First-principles data

compound; space group; functional; electrical resistivity at 300 K [μΩ cm]
PtCuGa₄; P4/mmm, No. 123; GGA-PBEsol; 10.3
Ca₂RhN₂; I4/mmm, No. 139; GGA-PBEsol; 37.7